Simulation summary

## V3W3Mo (space group P-1), Fe substituting for Mo, 1 in 4
r2SCAN meta-GGA results
lattice constant a: 5.108 Å
lattice constant b: 6.689 Å
lattice constant c: 6.694 Å
mean distance from the doped site to its 8 nearest neighbours: 2.638 Å
change in volume per atom: -1.249 %

## SiO2 (space group C2, #5), vanadium incorporated on the Si sublattice (site 4 of 4), x_V = 12.5%
DFT (PBEsol) results
lattice constant a: 7.742 Å
lattice constant b: 11.96 Å
lattice constant c: 4.956 Å
mean distance from the doped site to its 4 nearest neighbours: 1.776 Å
change in volume per atom: 2.110 %

## La2Sn5 (space group P2/m, #10), K incorporated on the La sublattice (KLa) (12-fold site), substitution level 1/8
DFT (PBEsol) results
lattice constant a: 4.619 Å
lattice constant b: 4.696 Å
lattice constant c: 17.70 Å
mean distance from the doped site to its 12 nearest neighbours: 3.334 Å
change in volume per atom: 0.456 %

## Si4CGe3 (space group I-42m, #121), P incorporated on the C sublattice (PC), substitution level 1/8
r2SCAN meta-GGA results
lattice constant a: 5.287 Å
lattice constant c: 10.40 Å
mean distance from the doped site to its 4 nearest neighbours: 2.279 Å
change in volume per atom: 1.636 %

## GeS2 (space group Pc), Se substituting for S (site 7 of 12), 1 in 24
DFT (PBEsol) results
lattice constant a: 6.788 Å
lattice constant b: 22.64 Å
lattice constant c: 6.792 Å
mean distance from the doped site to its 2 nearest neighbours: 2.367 Å
change in volume per atom: 0.549 %

## Zn3S2Te (space group R3m, #160)
r2SCAN meta-GGA results
lattice constant a: 3.984 Å
lattice constant c: 29.39 Å

## YCuC (space group P4_2/mmc, #131)
r2SCAN meta-GGA results
lattice constant a: 3.744 Å
lattice constant c: 6.761 Å
density: 5.763 g/cm³
mean distance to the nearest neighbour: 2.089 Å
mean distance from Y to its 4 nearest neighbours: 2.522 Å

## LaV6Sn6 (space group P6/mmm), Sb substituting for Sn (site 1 of 3), 1 in 18
r2SCAN meta-GGA results
lattice constant a: 5.543 Å
lattice constant c: 9.241 Å
mean distance from the doped site to its 6 nearest neighbours: 2.801 Å
change in volume per atom: -0.088 %